Simulation summary

With PBEsol, we obtain for rhombohedral Ti2Si3C3Sn2 [No. 160] a N(E) within ~0.2 eV of E_F of 0.471 states/eV per atom.
Calculations on tetragonal BaCoPtAs2 [No. 119] with LDA (remark: not the ground state) yield a N(E) within ~0.2 eV of E_F of 0.765 states/eV per atom, a spin polarization near the Fermi level of 1.18 % and a largest atomic spin magnetic moment of 0.960 μ_B.
Calculations on cubic hafnium(III) nitride (HfN) [No. 225] (on the lattice of InN) with SCAN yield a N(E) within ~0.2 eV of E_F of 0.328 states/eV per atom and a mean carrier speed at the Fermi energy of 10.32 10⁵ m/s.
Calculations on cubic copper monofluoride (CuF) [No. 225] with LDA yield a N(E) within ~0.2 eV of E_F of 0.972 states/eV per atom and a mean carrier speed at the Fermi energy of 1.668 10⁵ m/s.
With LDA, we obtain for Ag3Cu3Al2 [Pmm2] a N(E) within ~0.2 eV of E_F of 0.315 states/eV per atom.
With LDA, we obtain for 3R-niobium(IV) sulfide a N(E) within ~0.2 eV of E_F of 0.858 states/eV per atom and a mean carrier speed at the Fermi energy of 2.548 10⁵ m/s.
With r²SCAN, we obtain for Ni2GeSi [Pmn21] a N(E) within ~0.2 eV of E_F of 0.297 states/eV per atom.
With LDA, we obtain for tetragonal InBAs2 [No. 115] a N(E) within ~0.2 eV of E_F of 0.040 states/eV per atom.
With LDA, we obtain for cubic TiNi2Al [No. 225] a N(E) within ~0.2 eV of E_F of 0.834 states/eV per atom and a mean carrier speed at the Fermi energy of 3.120 10⁵ m/s.
With WC, we obtain for orthorhombic CrW2NbC4 [No. 25] a N(E) within ~0.2 eV of E_F of 0.370 states/eV per atom.
With WC, we obtain for tetragonal TiTaC2 [No. 123] a N(E) within ~0.2 eV of E_F of 0.295 states/eV per atom and a mean carrier speed at the Fermi energy of 6.827 10⁵ m/s.
With LDA, we obtain for monoclinic ordered Hf0.5Ti0.5Si [No. 11] (+2% uniaxial strain along [010]) a N(E) within ~0.2 eV of E_F of 0.257 states/eV per atom, a strain energy of 3.789 meV per atom and a stress along the uniaxial loading direction (positive for tension) of 4.133 GPa.
With PBE, we obtain for orthorhombic TiWO5 [No. 38] a N(E) within ~0.2 eV of E_F of 0.088 states/eV per atom.
Calculations on orthorhombic NaIn [No. 59] with MS2 yield a N(E) within ~0.2 eV of E_F of 0.360 states/eV per atom.
With PBE, we obtain for orthorhombic CdB2CGe [No. 31] a N(E) within ~0.2 eV of E_F of 0.187 states/eV per atom.
Calculations on trigonal NbMoN2 [No. 164] (-2% uniaxial strain along [0001]) with revTPSS yield a N(E) within ~0.2 eV of E_F of 0.398 states/eV per atom.